First-principles data

We ran PET-OMAD-S (machine-learned potential) on CGe₃Si₂ (space group #8) (+1.5% shear strain between [001] and [010]) and found that its energy relative to the unstrained cell is 0.540 meV/atom and its shear stress is 0.620 GPa.
We ran PBE on NbP₂Ta (space group #44) (+1.2% biaxial strain in the (010) plane) and found that its energy relative to the unstrained cell is 4.251 meV/atom and its mean in-plane stress, positive in tension is 3.680 GPa.
When Ba₂O₆TiZr (space group #99) (+1.5% biaxial strain in the (001) plane) is calculated with PET-MAD-S 1.6 (machine-learned potential), the energy relative to the unstrained cell is 6.062 meV/atom and the mean in-plane stress, positive in tension is 4.554 GPa.
We ran PET-MAD-S 1.6 (machine-learned potential) on B1 calcium monotelluride (-1% uniaxial strain along [001]) and found that its energy relative to the unstrained cell is 0.864 meV/atom and its uniaxial stress, positive in tension is -0.879 GPa.
We ran PBE on Cu₂MgO₄Ti (space group #12) (+3% biaxial strain in the (100) plane) and found that its energy relative to the unstrained cell is 12.17 meV/atom and its mean in-plane stress, positive in tension is 5.513 GPa.
When CaF2 (space group Fm-3m) (+2% biaxial strain in the (001) plane) is calculated with PBE, the energy relative to the unstrained cell is 4.981 meV/atom and the mean in-plane stress, positive in tension is 3.260 GPa.
We ran PBEsol on hafnium(IV) silicate (space group #3) (+3% shear strain between [001] and [010]) and found that its energy relative to the unstrained cell is 0.564 meV/atom and its shear stress is 0.384 GPa.
We ran PBEsol on a sheet of Ge2SSe (+1% uniaxial strain in its plane, at right angles to a shortest lattice vector) and found that its energy relative to the unstrained cell is 0.204 meV/atom and its uniaxial stress, positive in tension is 0.169 N/m.
We ran MACE-MPA-0 (machine-learned potential) on Fe₅Pt₂Ru (space group #65) (+0.75% shear strain between [100] and [010]) and found that its energy relative to the unstrained cell is 0.267 meV/atom and its shear stress is 0.858 GPa.
When strontium aluminum tantalate (space group #123) (+1% uniaxial strain along [100]) is calculated with PBEsol, the energy relative to the unstrained cell is 1.126 meV/atom and the uniaxial stress, positive in tension is 3.225 GPa.
When rock-salt sodium fluoride (+1.5% biaxial strain in the (111) plane, other dimensions held) is calculated with PBE, the energy relative to the unstrained cell is 1.382 meV/atom and the mean in-plane stress, positive in tension is 1.521 GPa.
When AlGaSb₂ (space group #26) (+3.6% shear strain between [100] and [010]) is calculated with PBE, the energy relative to the unstrained cell is 3.605 meV/atom and the shear stress is 1.062 GPa.